First-principles data

| Crystal | Symmetry | Case | Method | Remark | Result | observed |
|---|---|---|---|---|---|---|
| EuAlGa<sub>3</sub> | I4mm | - | PET-OMat-S (machine-learned potential) | - | heat of formation -0.4 eV per atom | - |
| B<sub>11</sub>SiAs<sub>2</sub> | P1 | two solute atoms far from each other | LAK | doubtful: it includes the strain energy of another functional's geometry | pair interaction energy E<sub>int</sub> (negative values indicate attraction) 1.179 eV | - |
| W | Im-3m | Fe substituting for W, 1 in 32 | r2SCAN+rVV10 | - | average DOS within approximately ±0.4 eV of the Fermi level 0.418 states/eV per atom; spin polarisation near the Fermi level 4.22 %; cell spin magnetic moment 2.776 Bohr magnetons; largest single-site spin moment (m<sub>max</sub>) 2.752 Bohr magnetons | - |
| IrO2 | P42/mnm | (001) surface, 6.4 Å film | rVV10 | doubtful: it includes the strain energy of another functional's geometry | surface formation energy 2.5 J/m^2 | - |
| CaAg | Cmcm | - | DFT-r2SCAN | - | average DOS within approximately ±0.2 eV of the Fermi level 0.575 states/eV per atom; average band velocity magnitude at E<sub>F</sub> 5.615 10⁵ m/s | - |
| MgZnSe<sub>2</sub> | R3m | - | PET-OMAD-S (machine-learned potential) | - | lowest q = 0 optical phonon frequency ν<sub>opt</sub> (minus sign if imaginary) 49.36 cm-1 | - |
| TiMo<sub>2</sub> | Fmmm | - | DFT-PBE | - | heat of formation -0.1 eV per atom | - |
| WMo<sub>3</sub> (0001) | R-3m | film thickness 5.5 Å | DFT-PBE | - | average DOS within approximately ±0.2 eV of the Fermi level 1.106 states/eV per atom | - |
| BiSbSTe2 | R3m | sheet, 1 layer | PBE+D3(BJ) | doubtful | EA 4.2 eV | - |
| YSc<sub>3</sub>Al<sub>2</sub>N<sub>6</sub> | C2 | - | DFT-PBE | - | directionally averaged hole effective mass (harmonic mean) 0.398 m0; highest Gamma-point phonon wavenumber of the calculated cell 659.9 cm-1 | - |
| InSb (0 1 0) | Pmmn | film thickness 12.0 Å | DFT-PBE | - | vacuum work function 4.4 eV | InSb (zincblende, F-43m): work function = 4.8 eV (300 K) |
| Ti<sub>2</sub>GeSi<sub>3</sub> (1 0 0) | C2 | film thickness 8.4 Å | DFT (LDA) | - | average DOS within approximately ±0.2 eV of the Fermi level 0.496 states/eV per atom | - |
| monoclinic InGaAl2N4 | Cm | - | PW91 | - | theoretical largest gap near E<sub>F</sub> 1.774 eV; theoretical ε(lowest unoccupied) − ε(highest occupied) 1.774 eV | - |
| L12 Pt3Fe | Pm-3m | neutral Fe vacancy, 32-atom cell | DFT-PBEsol | - | average DOS within approximately ±0.4 eV of the Fermi level 0.933 states/eV per atom; spin polarisation near the Fermi level -22.86 %; cell spin magnetic moment 29.42 Bohr magnetons; largest single-site spin moment (m<sub>max</sub>) 3.301 Bohr magnetons | - |
| ScAlO<sub>3</sub> | R3c | - | DFT-HSE06 | - | theoretical largest gap near E<sub>F</sub> 6.698 eV; theoretical ε(lowest unoccupied) − ε(highest occupied) 6.698 eV | - |
| Ag<sub>3</sub>In | Cmmm | neutral Ag-on-In antisite defect (AgIn), biaxially strained by +0.5% in the (110) plane, cell of 32 atoms | DFT-PBEsol | - | average DOS within approximately ±0.4 eV of the Fermi level 0.287 states/eV per atom | - |
| Na<sub>6</sub>PbO<sub>5</sub> (1 0 0) | I4mm | film thickness 11.7 Å | DFT-PBE | - | EA 3.5 eV | - |
| low cristobalite (SiO<sub>2</sub>) | - | (1 0 0) facet, film thickness 5.0 Å | HSE06@PBE | - | ionization potential 9.9 eV | SiO2 (amorphous): ionisation energy = 9.4 eV |
| BeAl<sub>2</sub>Ni<sub>3</sub> | P-3m1 | - | SevenNet-0 (machine-learned potential) | - | bulk modulus B<sub>0</sub> 171 GPa | - |
| ZrGeO4 | P21/c | - | rigid-ion Morse (force field) | - | bulk modulus B<sub>0</sub> 290 GPa | ZrGeO4 (I41/a): bulk modulus = 238 GPa |
| t-HfO<sub>2</sub> | - | - | GW (G0W0@PBEsol) | - | theoretical energy gap 6.2 eV | HfO2 (monoclinic, P21/c): band gap = 5.7 eV |
| VWN<sub>2</sub> (1 0 0) | Imm2 | film thickness 8.5 Å | DFT-r2SCAN | - | average DOS within approximately ±0.2 eV of the Fermi level 0.382 states/eV per atom | - |
| spinel Sn3N4 | Fd-3m | neutral N vacancy, 28-atom cell, Sn-rich | WC | doubtful: it includes the strain energy of another functional's geometry | formation energy 1.6 eV | - |
| NaScZn<sub>4</sub>N<sub>4</sub> (1 0 0) | P2/m | film thickness 17.3 Å | PBE0 | - | theoretical direct gap E<sub>g</sub>,dir 2.673 eV | - |